Computed values

HSE06 on r2SCAN geometries run on InGaZnO4 in a low-density amorphous state at 5.24 g/cm³, O atom (bonded to 1 Ga and 2 Zn at 1.83 to 1.95 Å), undefected host, quenched structure no. 4 (remark: such values missed their lab check; a learned potential made the glass) finished: ¹⁷O NMR quadrupolar coupling parameter C_Q = 5.28 MHz
r2SCAN+rVV10 run on a Se vacancy near the interface of h-BN on monolayer WSe2, 1.6 Å into the monolayer WSe2 from interface 2, at a site bonded to 3 W (remark: one site in one model; shallow levels aren't counted) finished: stable defect charge at EF = EV of 1L-WSe2 = 0.00 e, energetically most favourable defect charge with the Fermi level at the CB edge of a single WSe2 layer = -1 e
a collision-limit estimate on r2SCAN-D4//PBE0-D3(BJ) run on gas-phase reaction Ga(CF3)3 → Ga(CF3)2 + CF3 (remark: not checked against measurements) finished: log₁₀ of the upper-bound high-pressure-limit rate coefficient in s⁻¹ at 200 °C = -9.0, log₁₀ of the upper-bound high-pressure-limit rate coefficient in s⁻¹ at 300 °C = -3.9, log₁₀ of the upper-bound high-pressure-limit rate coefficient in s⁻¹ at 400 °C = -0.4
r2SCAN+rVV10 on rescaled rev-vdW-DF2 geometries run on B substituting for one Si atom in the outermost atomic layer of Si-terminated CoSi2(111) (remark: the same calculation in rev-vdW-DF2 missed its lab check on pure metals; the thin clean slab is slightly more stable with its upper planes slid; reference state: a whole plane shifted sideways, so it may depend on the slab's size) finished: energy of segregation from the corresponding site 6.1 Å deep to this site (negative if favorable) = -0.31 eV
ωB97M-V/SMD//B3LYP-D4 run on breaking of the silicon-silicon bond in SiH2(OH)-Si(OH)3 (a molecular model of silicon) by liquid water, 3 additional explicit water molecules, pure water, associative mechanism (remark: this method missed its lab check) finished: free energy of the pre-reaction complex with respect to the isolated reactants at 25 °C = 4.8 kJ/mol, activation free energy ΔG‡ from the isolated reactants to TS1 at 25 °C (H transfer with formation of the Si-O bond) = 94.3 kJ/mol, free energy of intermediate 1 (adduct) at 25 °C with respect to the separated reactants = 91.9 kJ/mol, G_rel of the second TS (Si–Si bond rupture, 25 °C, zero at the isolated reactants) = 109.1 kJ/mol, ΔG(IM2) relative to isolated reactants (bond cleaved, new group on central atom, T = 25 °C) = 71.1 kJ/mol, relative free energy of TS3 (3 H transfers, 25 °C, isolated reactants = 0) = 83.5 kJ/mol
B3LYP-D4/C-PCM with no outer waters run on aqueous [Ga(C4H5NO2)(OH)(H2O)4]²⁺, octahedral, singlet, ligand bound by 1 carbonyl O, protonated at amide N; ligand, in any protonation state: succinimidate finished: internuclear distance between the most positively charged H and the O bonded to it = 0.973 angstrom, zero-point vibrational energy = 542.8 kJ/mol, CN(Ga) = 6
r2SCAN-D4//ωB97X-D3(BJ) run on gas-phase dissociative electron attachment e⁻ + GaMe2(SiMe3) → GaMe2⁻ + SiMe3 (remark: not checked against measurements) finished: thermochemical threshold Eth(0 K) = 1.86 eV
ωB97X-D3(BJ) run on transition state of the gas-phase reaction Si(CH3)2(N(CH3)2)2 + cyclo[NHSiH2NHSiH2] → Si(CH3)2(N(CH3)2)(NHSiH2NHSiH2N(CH3)2), singlet path; second reactant: a molecular model of a silazane ring of two Si; surface modeled: silicon nitride finished: Si-N distance (longer forming bond) = 1.86 Å, Si-N Mayer bond order (longer forming bond) = 0.86
transition-state theory on RPBE//r2SCAN+rVV10 run on β-Si3N4(0001) with a mixed termination of 6.0 OH nm⁻² and 6.0 NH nm⁻², etch step (*N)2(*NH)Si(OH) + HF(g) + HF(g) → (*N)2SiF(OH)···*NH2 + HF(g) (HF adding across the Si-N back bond (to *NH), with a second HF as the proton's relay), simulation cell of 1.50 nm² (remark: r2SCAN+rVV10 missed its lab check on barriers; a higher saddle may lie on the way; the products lie above the transition state; the surface is metastable, as it has a lower form) finished: decadic logarithm of the barrier-crossing rate constant in s⁻¹ from the adsorbed state at 25 °C = -6.1, decadic logarithm of the barrier-crossing rate constant in s⁻¹ from the adsorbed state at 250 °C = 1.6, decadic logarithm of the barrier-crossing rate constant in s⁻¹ from the adsorbed state at 600 °C = 5.7
r2SCAN-D4//ωB97X-D3(BJ) run on gas-phase dissociative ionization e⁻ + LaCl2(OiPr) → LaCl2 + OiPr⁺ (rearranged) + 2 e⁻ (remark: not checked against measurements) finished: thermochemical threshold Eth(0 K) = 10.50 eV
ωB97M-V//ωB97X-D3(BJ) run on production of OAc⁻ plus In(OAc) by dissociative attachment of a free electron to vapor-phase In(OAc)2 (remark: not checked against measurements) finished: thermochemical threshold Eth(0 K) = -1.05 eV
HSE06+rVV10 on r2SCAN+rVV10 geometries run on one Mo atom on free-standing monolayer 1H-WS2 with two neighbouring S vacancies in the upper face, where it lands from above, in a periodic sheet of 79 atoms finished: E_HOMO vs. vacuum level on the side with the atom = -5.50 eV, bottom empty electronic level, measured from the vacuum level on the side where the atom sits = -4.31 eV
r2SCAN + spin-orbit coupling + Boltzmann transport with a constant mean free path run on η-phase (Nb3Ni2Si), r2SCAN-optimized geometry (remark: the same calculation in r2SCAN missed its lab check; may not be converged) finished: ordinary low-field Hall coefficient RH at 295 K (negative for electrons) = -6.47 ×10⁻¹⁰ m³/C
r2SCAN+rVV10//rev-vdW-DF2 run on SiF4 on the silicon-terminated PtSi(011) surface, Miller index referred to axes b < a < c (remark: the same calculation in rev-vdW-DF2 missed its lab check on binding energies) finished: ΔG_ads (harmonic approximation, 200 °C, 10 Pa) = 0.80 eV, ΔG_ads (harmonic approximation, 300 °C, 10 Pa) = 1.01 eV, ΔG_ads (harmonic approximation, 400 °C, 10 Pa) = 1.21 eV
harmonic transition-state theory on RPBE//rev-vdW-DF2 run on surface step Ti(NH)Cl4* + H* → Ti(NH)Cl3* + HCl* on the N/Ti-terminated (100) face of TiN (remark: only an estimate, as no saddle converged; a reactant or product has no intact minimum) finished: log10 of the site-normalized forward rate constant in s⁻¹ at unit coverages, 200 °C = -0.4, log10 of the site-normalized forward rate constant in s⁻¹ at unit coverages, 300 °C = 2.1, log10 of the site-normalized forward rate constant in s⁻¹ at unit coverages, 400 °C = 3.8
r2SCAN on HSE06 geometries run on Si, pair made of a monovacancy and interstitial hydrogen, charge 0, spin 1/2, about Cs symmetry, nucleus: Si with 4 Si at 2.34 to 2.38 Å, 5.95 Å from the atom with the most spin, mean of 2 alike (remark: the isotropic part lacks core polarization) finished: isotropic part of the ²⁹Si hyperfine tensor = -17.6 MHz, ²⁹Si dipolar hyperfine coupling T (A∥ = a_iso + 2T) = -3.10 MHz
r2SCAN+rVV10 run on amorphous SiBCN (hydrogen content 8 at.%, cell composition Si28B24N54C8H10), one triplet O2 molecule, transition state at the bottleneck of one simulation cell, in a ring of 7 Si, 4 B and 11 N atoms, centered 1.86 Å from the nearest atom of the unperturbed glass, shortest contact O–H 2.14 Å (remark: the glass is a bond-switching model; the search can miss sites where the gas takes an electron or reacts; for the intact gas, which may also react with the glass) finished: molecular Bader charge = -0.09 e, molecular spin population as a fraction of that of the isolated molecule = 0.96, molecular bond length d = 1.229 angstrom, maximum displacement magnitude among the glass matrix atoms = 0.44 angstrom, glass deformation energy E_def = 0.22 eV
r2SCAN with HSE06 band edges run on cuprite (Cu2O), substitutional cadmium on the copper site (remark: this method missed its lab check on levels) finished: zero-phonon transition energy for hole capture by the q = 0 defect = 1.25 eV, relaxation energy E_rel (hole capture, initial charge 0) = 0.15 eV, mean phonon energy of the q → q + 1 hole-capture transition with q = 0 = 32 meV, classical hole capture barrier from the configuration coordinate diagram (initial charge 0) = 2.00 eV, luminescence band width at 300 K for capture of a hole by the defect with charge 0 = 0.22 eV
HSE06 ΔSCF on r2SCAN+rVV10 geometries run on dried amorphous SiO2 surface with strained, exposed Si and a free OH density of 1.4 nm⁻², N atom (bonded to 2 C and Hf; accepting an H bond from O) of intact adsorbed Hf(NEtMe)4, adsorbed at a surface density of 0.69 × 10¹⁴ per cm² (remark: not checked against measurements; one small patch, and a learned potential made the glass; the surface is metastable, as it has a lower form; at best metastable, as a reacted form is lower) finished: N 1s binding energy shift vs. N bound to 2 C and Hf in gaseous TEMAH = 0.73 eV
r2SCAN+rVV10//rev-vdW-DF2 run on surface decomposition of AlHF* to AlH* + F* on the Al termination of RuAl(100) (remark: the same calculation in rev-vdW-DF2 missed its lab check) finished: Ea from the adsorbed reactant = 0.77 eV
LAK + Boltzmann transport with a constant mean free path run on Mo, r2SCAN-optimized geometry (remark: the same calculation in r2SCAN missed its lab check; the mean Hall coefficient's sign depends on the scattering that is assumed) finished: ordinary low-field Hall coefficient RH at 295 K (negative for electrons) = -0.045 ×10⁻¹⁰ m³/C
one-shot HSE06 on r2SCAN+rVV10 orbitals and geometries run on M-phase (P21/c) HfO2 (111) film with 5 layers of metal ions and vacuum on both sides, under +3% biaxial strain, clean surfaces (remark: not checked against measurements) finished: surface energy (mean of both faces, relative to the equally strained crystal) = 1.5 J/m2, energy with respect to strain-free monoclinic bulk (P21/c) = 521.9 meV per cation, excess energy of the equally strained parent bulk over the zero-strain bulk monoclinic polymorph (P21/c) = 53.1 meV per cation
PBEsol ΔSCF on r2SCAN geometries run on AlN, substitutional molybdenum on the aluminum site, charge +3, atom: Al with 4 N at 1.86 to 2.02 Å, 3.2 Å from the defect (remark: such values missed their lab check, which had only other elements) finished: Al 2p core-level binding energy shift from the defect-free crystal = 1.62 eV
HSE06-D3(BJ)//r2SCAN+rVV10 run on Si(001)-(2×1):H with a single Ge atom directly beneath the reaction site, reaction SiH4(g) + H* → SiH3* + H2(g) (exchange with a surface group; the molecule's Si atom gives one of its own H atoms to the leaving group, and takes the surface's) at a surface Si atom, A = 2.36 nm² per surface cell (remark: not checked against measurements; a lower path may exist) finished: forward reaction barrier from the adsorbed state = 2.46 eV, transition-state energy relative to the separated reactants = 2.16 eV, activation energy of the reverse reaction starting from the adsorbed products = 2.48 eV, maximum uphill energy along the full pathway through desorption, from any state to any later one = 2.46 eV
harmonic transition-state theory on optB88-vdW//rev-vdW-DF2 run on reaction Ni(CH2CHCH2)(Cp)* + O* → Ni(CH2CHCH)(Cp)* + OH* on Ni(111) (remark: the same calculation in rev-vdW-DF2 missed its lab check on barriers) finished: log10 of the site-normalized forward rate constant in s⁻¹ at unit coverages, 200 °C = 2.3, log10 of the site-normalized forward rate constant in s⁻¹ at unit coverages, 300 °C = 4.1, log10 of the site-normalized forward rate constant in s⁻¹ at unit coverages, 400 °C = 5.4, log10 of the reverse rate constant in s⁻¹ at 300 °C, per site at unit coverages = -7.4
r2SCAN on HSE06 geometries run on monoclinic ZrO2 [P21/c], Fe on Zr's site, charge 0, spin 2, about C1 symmetry, nucleus: O with 1 Fe at 1.88 Å and 2 Zr at 2.10 Å, 1.88 Å from the atom with the most spin (remark: the ground state is unsure; in a test radical the isotropic part was over 25% off the all-electron value) finished: ¹⁷O isotropic hyperfine coupling constant = -5.36 MHz, ¹⁷O dipolar hyperfine coupling T (A∥ = a_iso + 2T) = 2.56 MHz
r2SCAN ΔSCF on r2SCAN+rVV10 geometries run on clean Ir(111), surface Ir atom (bonded to 9 Ir, and to C of the adsorbate; 0.2 Å above the adsorbate-free surface's top heavy atom) beside intact adsorbed COS, adsorbed at a surface density of 0.98 × 10¹⁴ per cm² (remark: its lab check passed, but had no case like this; at best metastable, as a reacted form is lower) finished: Ir 4f7/2 core-level binding energy relative to EF (calibrated against one experimental peak) = 60.89 eV, Ir 4f7/2 chemical shift referenced to the substrate's own Ir 4f7/2 line = 0.08 eV, initial-state contribution to the substrate-referenced iridium 4f7/2 binding-energy shift = -0.09 eV, ΔBE_final(Ir 4f7/2) vs. substrate peak = 0.17 eV
LAK on r2SCAN geometries run on amorphous oxide of In and Zn in the atomic ratio 1:3, H atom (neighbours Zn at 1.63 Å (which has 3 O), Zn at 1.70 Å (3 O); nearest O at 2.42 and 2.44 Å) at interstitial H (charge 0; as H on metal; nearest metals Zn at 1.6 Å, Zn at 1.7 Å, Zn at 2.8 Å, In at 2.9 Å and Zn at 3.4 Å) (remark: a learned potential made the glass; the structure isn't a minimum in HSE06; this form is never the stable one in HSE06) finished: s-projected atomic spin population (PAW sphere) = 0.076 electrons
r²SCAN run on wurtzite Al0.67Sc0.33N with 4.17% La on the cation sublattice, zero stress, single Al30Sc16La2N48 SQS, homogeneous polarization switching via the nonpolar h-BN-like phase (remark: the same calculation in r2SCAN+rVV10 missed its lab check; real films switch at far lower fields) finished: intrinsic coercive field from the maximum slope of the switching path, forward = 16.0 MV/cm, ideal coercive field from the steepest point of the switching energy profile, backward = 17.6 MV/cm
r²SCAN run on ferroelectric LiNbO3 [R3c], Y on Nb's site finished: Bader charge of the Y atom in charge state +4 = 2.27 e, Bader charge of the Y atom in charge state +2 = 2.25 e, Bader charge of the Y atom in charge state -2 = 2.24 e
LAK on r2SCAN geometries run on amorphous In-Ga-Zn oxide (In:Ga:Zn = 1:2:1), O atom (bonded to 1 In, 1 Ga and 1 Zn; 3.28 Å from the defect) at an O vacancy holding one H (charge -1; as H on metal; the missing O was bonded to 1 In, 2 Ga and 1 Zn; nearest metals Ga at 1.8 Å, In at 2.0 Å, In at 2.2 Å, Zn at 2.5 Å and In at 3.2 Å) (remark: such values missed their lab check; a learned potential made the glass; the structure isn't a minimum in HSE06; metals trap two of the electrons, and in HSE06 such forms are almost never as stable as charge +1) finished: ¹⁷O NMR quadrupolar coupling parameter C_Q = 4.64 MHz
LDA run on wurtzite ZnO with Be on 25% of the cation sites, (0001) film at +3% biaxial strain, one quasi-random Zn36Be12O48 cell, single domain (remark: the same calculation in r2SCAN+rVV10 missed its lab check) finished: d33,eff of a clamped film along the film normal = 8.04 pm/V